First-principles data

the 180° polarization domain wall on the (010) plane of orthorhombic HfO$_{2}$ (space group No. 29, Pca2_1) (with the tetragonal pattern reversed and the polar layers in register, which is locally Pbca, strained across the polar axis by -3% along a and 0% along b) was studied in r²SCAN+rVV10, where its d$_{mean}$(Hf) inside a domain equals 2.129 Å, its Hf mean bond length (domain wall) equals 2.127 Å and its mean bond length of Hf at the moving wall's transition state equals 2.117 Å.